Calculated properties

Compound & Symmetry & Method & Calculated direct gap E_g^dir [eV] \\
\hline
Am6NpO12 & R-3, #148 & hybrid DFT (HSE06) & 1.38 \\